Zr$_{6}$CuBi$_{6}$S$_{19}$Cl$_{5}$ (space group No. 11) | r2SCAN+rVV10 | mean atomic volume: 24.1 A^3/atom
Zn8B12O25 (space group Amm2) | r2SCAN+rVV10 | bulk modulus B: 168 GPa
SiB$_{31}$P$_{32}$ (space group No. 215) | r2SCAN+rVV10 | mean atomic volume: 11.8 A^3/atom
Pu2C3-type Y$_{2}$C$_{3}$ | DFT-r2SCAN | formation energy from the elements: -0.39 eV atom⁻¹